First-principles data

Calculations on the gas-phase dissociative electron attachment e⁻ + SnMe3(OSiH3) → SnMe3 + SiH3O⁻ with B2GP-PLYP-D3(BJ)//ωB97X-D3(BJ) (remark: not checked against measurements) yield a thermodynamic threshold (T = 0 K) of 1.27 eV.
With CCSD(T)//ωB97X-D3(BJ), we obtain for the gas-phase dissociative electron attachment e⁻ + GeH2(NMe2) → GeH2 + NMe2⁻ (remark: not checked against measurements) a thermodynamic threshold (T = 0 K) of 1.62 eV.
Calculations on the gas-phase dissociative ionization e⁻ + Sn(iPr) → Sn⁺ + iPr + 2 e⁻ with CCSD(T)//ωB97X-D3(BJ) (remark: not checked against measurements) yield a thermodynamic threshold (T = 0 K) of 9.02 eV.
With CCSD(T)//ωB97X-D3(BJ), we obtain for the gas-phase ion-pair formation e⁻ + ScCl2(OMe) → ScCl2⁻ + OCH3⁺ (rearranged) + e⁻ (remark: not checked against measurements; spin-contaminated) a thermodynamic threshold (T = 0 K) of 10.89 eV.
Calculations on the CHF₂⁻ + CF₃CH₂OCF₂ fragmentation channel in DEA to gaseous CF₃CH₂OCF₂CHF₂ (parent molecule: 1,1,2,2-tetrafluoroethyl 2,2,2-trifluoroethyl ether) with r2SCAN-D4//ωB97X-D3(BJ) (remark: not checked against measurements) yield a thermodynamic threshold (T = 0 K) of 3.20 eV.
With r2SCAN-D4//ωB97X-D3(BJ), we obtain for the gas-phase ion-pair formation e⁻ + WO2Me2 → W(O)Me2⁺ + O⁻ + e⁻ (remark: not checked against measurements) a thermodynamic threshold (T = 0 K) of 13.60 eV.
With r2SCAN-D4//ωB97X-D3(BJ), we obtain for the gas-phase dissociative ionization e⁻ + PtOCl → PtCl⁺ + O + 2 e⁻ (remark: not checked against measurements; a ground state's spin is unsure) a thermodynamic threshold (T = 0 K) of 14.10 eV.
With ωB97M-V//ωB97X-D3(BJ), we obtain for ion-pair production in the gas phase (e + RuF₂(CO)₂ → RuF(CO)₂⁺ + F⁻ + e) (remark: not checked against measurements; a ground state's spin is unsure) a thermodynamic threshold (T = 0 K) of 8.94 eV.
Calculations on the gas-phase dissociative ionization e⁻ + SiH(OEt)3 → SiH(OEt)2 + OEt⁺ (rearranged) + 2 e⁻ with r2SCAN-D4//ωB97X-D3(BJ) (remark: not checked against measurements) yield a thermodynamic threshold (T = 0 K) of 11.28 eV.
Calculations on the gas-phase dissociative electron attachment e⁻ + InCl(NMe2) → In(NMe2) + Cl⁻ with r2SCAN-D4//ωB97X-D3(BJ) (remark: not checked against measurements) yield a thermodynamic threshold (T = 0 K) of -0.93 eV.
Calculations on the gas-phase ion-pair formation e⁻ + WF5(OSiMe3) → WF5⁻ + OSiMe3⁺ (rearranged) + e⁻ with PBE0-D3(BJ)//ωB97X-D3(BJ) (remark: not checked against measurements) yield a thermodynamic threshold (T = 0 K) of 8.43 eV.
With B2GP-PLYP-D3(BJ)//ωB97X-D3(BJ), we obtain for the gas-phase dissociative ionization e⁻ + Hacnac → CH3C(O)CHC(CH3)NH⁺ (rearranged) + CH3 + 2 e⁻ (parent molecule: 4-methylamino-3-penten-2-one) (remark: this method's mean absolute error is over its lab check's limit) a thermodynamic threshold (T = 0 K) of 10.95 eV.
With B2GP-PLYP-D3(BJ)//ωB97X-D3(BJ), we obtain for dissociative electron ionisation of isolated IrO(OH) (products: IrO, OH⁺, 2 e⁻) (remark: not checked against measurements; a ground state's spin is unsure) a thermodynamic threshold (T = 0 K) of 17.59 eV.
Calculations on dissociative electron ionisation of isolated MoCl(CO)₄ (products: MoCl(CO)₃, CO⁺, 2 e⁻) with ωB97M-V//ωB97X-D3(BJ) (remark: not checked against measurements) yield a thermodynamic threshold (T = 0 K) of 15.17 eV.
With r2SCAN-D4//ωB97X-D3(BJ), we obtain for the gas-phase dissociative electron attachment e⁻ + Ru(allyl)2 → Ru(allyl) + allyl⁻ (remark: not checked against measurements; a ground state's spin is unsure) a thermodynamic threshold (T = 0 K) of 2.81 eV.
Calculations on the gas-phase dissociative electron attachment e⁻ + GaMe2(OH) → GaMe2 + OH⁻ with CCSD(T)//ωB97X-D3(BJ) (remark: not checked against measurements) yield a thermodynamic threshold (T = 0 K) of 2.99 eV.